First-principles data

Mg6O8Ti [Fm-3m, cubic], H_i (q = 0), 30-atom simulation cell, with respect to the elemental phases by SevenNet-l3i5+D3(BJ) (machine-learned potential) → formation enthalpy 1.63 eV